DFT results

The beryllium–scandium complex (Be(Si)–Sc(Si)) in 4H-silicon carbide (space group P63mc) (4H polytype, charge -2, spin 1/2, on the hexagonal site of Si and the quasi-cubic site of Si, about Cs symmetry, nucleus: Si with 4 C at 1.86 to 1.89 Å, 4.5 Å from the atom with the most spin, mean of 2 alike) was studied in DFT-HSE06 (remark: the isotropic part lacks core polarization), where its smallest-magnitude principal value of the ²⁹Si hyperfine tensor equals -6.48 MHz, its intermediate-magnitude principal value of the ²⁹Si hyperfine tensor equals -6.69 MHz and its ²⁹Si HF tensor principal value A_ii (largest in magnitude) equals -11.8 MHz.
The boron–hafnium complex (B(Si)–Hf(Si)) in beta-silicon nitride (space group P63/m) (charge 0, spin 1/2, about Cs symmetry, nucleus: Si with 4 N at 1.69 to 1.76 Å, 1.76 Å from the atom with the most spin) was studied in DFT-HSE06 (remark: the isotropic part lacks core polarization), where its smallest-magnitude principal value of the ²⁹Si hyperfine tensor equals 23.2 MHz, its intermediate-magnitude principal value of the ²⁹Si hyperfine tensor equals 23.6 MHz and its ²⁹Si HF tensor principal value A_ii (largest in magnitude) equals 24.6 MHz.
Sn on Si's site next to interstitial Co in diamond cubic Si (space group Fd-3m) (charge +1, spin 1, about C2v symmetry, nucleus: Si with 4 Si at 2.35 to 2.36 Å, 4.53 Å from the atom with the most spin, mean of 4 alike) was studied in DFT-HSE06 (remark: the isotropic part lacks core polarization), where its smallest-magnitude principal value of the ²⁹Si hyperfine tensor equals -3.55 MHz, its intermediate-magnitude principal value of the ²⁹Si hyperfine tensor equals -3.70 MHz and its ²⁹Si HF tensor principal value A_ii (largest in magnitude) equals -5.31 MHz.